{"formula": "trigonal CsScCdBr6", "sg": "#149", "xc": "GAM", "remark": "doubtful", "effective mass of electrons [m0]": 1.35}
{"formula": "CrB-type nickel monoboride", "xc": "r²SCAN+rVV10", "average DOS within approximately ±0.2 eV of the Fermi level [states/eV per atom]": 0.266, "mean carrier speed at the Fermi energy [10⁵ m/s]": 4.867}
{"formula": "trigonal Hf3PtS3Se5", "sg": "#156", "case": "+2% (0001) biaxial strain, out-of-plane dimension fixed", "xc": "rVV10", "remark": "without LO-TO splitting", "top zone-centre optical mode [cm-1]": 290}
{"formula": "trigonal Sr2CdO3", "sg": "#164", "xc": "LDA", "volume per atom [Å3/atom]": 14.7}